Computed values

## Mg3Zn5O8 (magnesium zinc oxide) [Pm]
PBEsol results
lattice constant a: 7.639 Å
lattice constant b: 3.262 Å
lattice constant c: 7.639 Å

## HfTaC2 (hafnium tantalum carbide) [Cm], N-for-C substitution (site 1 of 6), N doping level: 16.7%
r2SCAN results
lattice constant a: 16.66 Å
lattice constant b: 3.200 Å
lattice constant c: 5.567 Å
mean distance from the doped site to its 6 nearest neighbours: 2.281 Å
change in volume per atom: -0.741 %

## BaSrLiReO6 [F-43m], Tc-for-Re substitution, on 1 of 4 sublattice sites
PBE results
lattice constant a: 8.063 Å
mean distance from the doped site to its 6 nearest neighbours: 1.887 Å
change in volume per atom: -0.443 %

## Mn3Ni3AsP2 [P-6]
PBE results
remark: not the ground state
lattice constant a: 5.961 Å
lattice constant c: 3.491 Å